Calculated properties

At the DFT (r2SCAN) level, an O atom (bonded to 1 In, 1 Ga and 1 Zn; 2.11 Å from the defect) at interstitial H (charge +1; as a hydroxyl; nearest metals Ga at 2.4 Å, Zn at 2.4 Å, Zn at 2.6 Å, Zn at 2.9 Å and Zn at 3.2 Å) in InGaZnO4 quenched into the amorphous state at 270 K ps⁻¹ (remark: such values missed their lab check; a learned potential made the glass) shows a ¹⁷O NMR quadrupolar coupling parameter C_Q of -3.84 MHz and an electric-field-gradient (EFG) asymmetry η of 0.25.